Computed values

VHfSi (space group P4/nmm) / PBEsol / density of states within about 0.4 eV of the Fermi level 0.473 states/eV per atom